Simulation summary

Task: estimate the WC result for Pt5CuP (P4/mmm).
Answer: average DOS within approximately ±0.2 eV of the Fermi level 0.768 states/eV per atom